crystal & symmetry & functional & mean atomic volume [Å^3/atom] \\
\hline
hexagonal OsY$_6$Te$_2$ & #189 & r²SCAN+rVV10 & 27 \\
Al2HfO5 & Cmcm & DFT-r2SCAN & 11 \\
BS & P2/m & DFT-r2SCAN & 14 \\
cubic InCoTaLi & #216 & DFT-r2SCAN & 14 \\